Simulation summary

According to r2SCAN, a random alloy of Ti0.75V0.25Au4 (space group I4/m) has an energy of mixing of -1.7 meV/atom, a regular solution parameter Ω of -0.046 eV per shared site, a ρ_calc of 16.38 g/cm^3 and a volume expansion relative to Vegard's rule of -0.2 %. At the r2SCAN level, a randomly substituted solid solution of Pd0.25Al0.75F3 (space group R-3c) shows an energy of mixing of 39.1 meV/atom, a regular solution parameter Ω of 0.834 eV per shared site, a net spin magnetization of 0.06 μB/atom, a ρ_calc of 3.88 g/cm^3 and a volume expansion relative to Vegard's rule of -1.4 %. According to r2SCAN+rVV10, a randomly substituted solid solution of W0.238Hf0.762Se2 (space group P-3m1) has an energy of mixing of 24.5 meV/atom, a regular solution parameter Ω of 0.405 eV per shared site, a net spin magnetization of 0.03 μB/atom, a ρ_calc of 7.74 g/cm^3 and a volume expansion relative to Vegard's rule of 0.1 %. At the r2SCAN level, a randomly substituted solid solution of Rh0.75Pd0.25Te (space group P63/mmc) shows an energy of mixing of 3.2 meV/atom, a regular solution parameter Ω of 0.034 eV per shared site, a ρ_calc of 9.39 g/cm^3 and a volume expansion relative to Vegard's rule of 0.2 %. According to r2SCAN, a random alloy of HfZrCuSb3 (space group P-4m2) has an energy of mixing of -0.2 meV/atom, a regular solution parameter Ω of -0.002 eV per shared site, a ρ_calc of 8.81 g/cm^3 and a volume expansion relative to Vegard's rule of 0.0 %. At the r2SCAN level, a randomly substituted solid solution of Ca3Ge0.476Sn0.524O (space group Pm-3m) shows an energy of mixing of 2.8 meV/atom, a regular solution parameter Ω of 0.057 eV per shared site, a ρ_calc of 3.58 g/cm^3 and a volume expansion relative to Vegard's rule of 0.0 %. At the r2SCAN level, a random alloy of ScNb0.35Ta0.65O4 (space group P2/c) shows an energy of mixing of 0.0 meV/atom, a regular solution parameter Ω of -0.001 eV per shared site, a ρ_calc of 6.16 g/cm^3 and a volume expansion relative to Vegard's rule of 0.0 %. At the r2SCAN level, a randomly substituted solid solution of CuIn0.75Al0.25S2 (space group I-42d) shows an energy of mixing of 7.3 meV/atom, a regular solution parameter Ω of 0.155 eV per shared site, a ρ_calc of 4.47 g/cm^3 and a volume expansion relative to Vegard's rule of 0.0 %. According to r2SCAN+rVV10, a random alloy of Ge0.933Cr0.067Te (space group R3m) has an energy of mixing of 15.6 meV/atom, a regular solution parameter Ω of 0.501 eV per shared site, a net spin magnetization of 0.13 μB/atom, a ρ_calc of 6.20 g/cm^3 and a volume expansion relative to Vegard's rule of -0.9 %. At the r2SCAN level, a randomly substituted solid solution of Nb2Al0.75In0.25C (space group P63/mmc) shows an energy of mixing of 8.3 meV/atom, a regular solution parameter Ω of 0.178 eV per shared site, a ρ_calc of 6.89 g/cm^3 and a volume expansion relative to Vegard's rule of 0.1 %. At the r2SCAN level, a randomly substituted solid solution of Cu3VPO8 (space group P-1) shows an energy of mixing of 5.4 meV/atom, a regular solution parameter Ω of 0.140 eV per shared site, a net spin magnetization of 0.00 μB/atom, a ρ_calc of 4.47 g/cm^3 and a volume expansion relative to Vegard's rule of 0.0 %. According to r2SCAN, a randomly substituted solid solution of Ni0.5Ta0.5B (space group Cmcm) has an energy of mixing of 178.9 meV/atom, a regular solution parameter Ω of 1.432 eV per shared site, a ρ_calc of 10.94 g/cm^3 and a volume expansion relative to Vegard's rule of 4.6 %.